Q: What does ωB97X-D3(BJ) give for gaseous CCl2I2⁻ (doublet, anion of: dichlorodiiodomethane)?
A: The I–C–I interatomic angle is 108 deg.